Calculations on YCrAl5 (P4/mmm) with DFT (r2SCAN) yield an E_form of -0.25 eV/atom. Calculations on La2NF (R-3m) with DFT (r2SCAN) yield a volume-normalized absorption cross section of a small nanosphere in water (400–700 nm) of 46 μm²/μm³ and a volume-normalized absorption cross section of a small nanosphere in water (700–1350 nm) of 6.4 μm²/μm³.